DFT results

Within r²SCAN, Zn segregated to the Σ3 (112)[1-10] coherent twin STGB in body-centred cubic Mo (occupying Mo lattice sites, 2.74 solutes per nm²) is found to have a shortest Zn-Mo distance of 2.68 Å, a Bader charge of the Zn solute of -0.18 e and an expansion normal to the boundary, relative to the clean one of -0.04 Å.